formula; space group; system; functional; remark; CBM depth below vacuum [eV]; experiment
FrLiZnPo2; I-4m2; (100)-oriented surface, 9.1 Å thick film; r2SCAN+D3(BJ)-ATM; -; 3.08; -
Mo3S5Te; -; P at the S position (site 3 of 5) in a sheet, substitution level 1/15; DFT-HSE06; doubtful; 4.87; -
BaBi2O6; P-31m; (11-20) surface, 5.6 Å film; DFT (LDA); -; 6.49; -
calcium tantalum nitride (Ca3TaN3); Cmcm; (001)-oriented surface, 7.6 Å thick film; DFT-HSE06; -; 2.83; -
chalcopyrite CuGaTe2; -; (110)-oriented surface, 6.4 Å thick film; DFT-r2SCAN; -; 4.69; -
GeO; Imm2; two-dimensional (2D) nanosheet, 2 layers thick; r2SCAN+rVV10; -; 3.13; -
ReSeTe; F-43m; (110)-oriented surface, 9.0 Å thick film; HISS+SOC; -; 5.08; -
alpha-V2O5; Pmmn; (100) surface, 7.1 Å film; HISS; -; 5.33; V2O5 (Pmmn): electron affinity 6.46 eV
AlSiTe; R-3m; two-dimensional (2D) nanosheet, 1L; LDA+SOC; -; 3.68; -
CoAsTe; P2_13; (001)-oriented surface, 5.9 Å thick film; DFT-PBEsol; -; 4.58; -
ordered InSe0.5S0.5; Pmn2_1; (110)-oriented surface, 3.8 Å thick film; vdW-DF3-opt1; -; 4.84; -
zirconium tin sulfide (ZrSnS4); Pmn2_1; two-dimensional (2D) nanosheet, 1L; rev-vdW-DF2; -; 6.47; -
cesium palladium bromide (CsPdBr3); C2/c; (110)-oriented surface, 12.7 Å thick film; DFT-PBEsol; -; 4.10; -
BeAg2SnS4; I-4; (100) surface, 14.1 Å film; r2SCAN+D3(BJ); -; 3.79; -
NbGaF6; Fm-3m; (001) surface, 13.4 Å film; DFT-PBEsol; -; 4.44; -
ordered ZrSe1.5Te0.5; Cm; two-dimensional (2D) nanosheet, 1L; HSE03; doubtful: this k-mesh is coarse for a metal; 5.03; -